DFT results

ScTi5N4 [C2/m], (100) surface, ending in ScTiN2 over Ti / r2SCAN / electron work function 2.6 eV
NdPd2Si2(103) surface [No. 139], top layer Pd, then Si / r2SCAN / direction-averaged surface stress (tensile positive) 1.0 N/m
rhombohedral perovskite lanthanum gallate, substitutional zirconium on the lanthanum site, Δμ at the growth limit of lowest defect ΔHf / r²SCAN with HSE06 band edges (remark: further charges may be stable) / ΔHf (EF = E_VBM + Eg/2) 1.37 eV
SrPTe3 [No. 14], substitutional carbon on the phosphorus site / HSE06 / (-1/0) thermodynamic transition level above the valence band edge 0.45 eV / (-1/0) thermodynamic transition level below the conduction band edge 1.40 eV